DFT results

Task: estimate the DFT-PBEsol result for the (001) surface of NiCu2 in Immm (11.2 Å film).
Answer: mean distance to the nearest neighbour 2.456 Å, distance between the film's outermost nuclei 9.869 Å and shortest distance between two atoms 2.435 Å

Task: estimate the DFT-PBE result for the (110) surface of B2 NiAl in Pm-3m (4.1 Å film).
Answer: mean distance to the nearest neighbour 2.477 Å, distance between the film's outermost nuclei 2.120 Å and shortest distance between two atoms 2.477 Å

Q: What does DFT-PBEsol give for the (100) face of Li2GeO3 (lithium metagermanate) in Cmc21 (slab thickness = 14.4 Å)?
A: The mean distance to the nearest neighbour is 1.800 Å, the distance between the film's outermost nuclei is 12.71 Å and the shortest distance between two atoms is 1.716 Å.

Task: estimate the DFT-r2SCAN result for the (110) surface of rock-salt LaSe in Fm-3m (6.4 Å film).
Answer: mean distance to the nearest neighbour 2.977 Å, distance between the film's outermost nuclei 4.399 Å and shortest distance between two atoms 2.896 Å

Q: What does DFT (LDA) give for the (100) surface of Mg2ZnO3 in P21/m (15.3 Å film)?
A: The mean distance to the nearest neighbour is 2.006 Å, the distance between the film's outermost nuclei is 14.29 Å and the shortest distance between two atoms is 1.879 Å.

Q: What does DFT-PBE give for the (100) surface of LiBGeO4 in I-4 (6.8 Å film)?
A: The mean distance to the nearest neighbour is 1.585 Å, the distance between the film's outermost nuclei is 5.694 Å and the shortest distance between two atoms is 1.441 Å.

Task: estimate the DFT-PBE result for the Ba2BiTaO6(010) surface in C2/m (slab thickness = 6.1 Å).
Answer: mean distance to the nearest neighbour 2.115 Å, distance between the film's outermost nuclei 4.906 Å and shortest distance between two atoms 1.846 Å

Task: estimate the r2SCAN+D3(BJ) result for a 2D sheet of Mg2CaCl6 in C2/m (1L nanosheet).
Answer: mean distance to the nearest neighbour 2.520 Å, height between the outermost atoms 2.873 Å, lattice constant a 3.743 Å and lattice constant b 19.63 Å

Task: estimate the DFT-PBEsol result for a (110) film of AuPt (about 8 Å thick, with Ti for the outermost Au).
Answer: mean distance to the nearest neighbour 2.700 Å, height between the outermost atoms 5.805 Å and distance from a replaced site to the nearest atom of the rest of the film 2.696 Å

Q: What does DFT-PBE give for the ilmenite-type zinc metastannate(0001) surface in R-3 (slab thickness = 9.5 Å)?
A: The mean distance to the nearest neighbour is 1.998 Å, the distance between the film's outermost nuclei is 7.423 Å and the shortest distance between two atoms is 1.910 Å.

Task: estimate the DFT-PBEsol result for the Ag2CuAl(100) surface in I-4m2 (slab thickness = 3.8 Å).
Answer: mean distance to the nearest neighbour 2.626 Å, distance between the film's outermost nuclei 2.306 Å and shortest distance between two atoms 2.590 Å

Task: estimate the r2SCAN+rVV10 result for a 2D sheet of ordered W0.5Mo0.5O3 in Pmn21 (N = 2 layers).
Answer: mean distance to the nearest neighbour 1.776 Å, height between the outermost atoms 13.32 Å and mean spacing of the layers 6.980 Å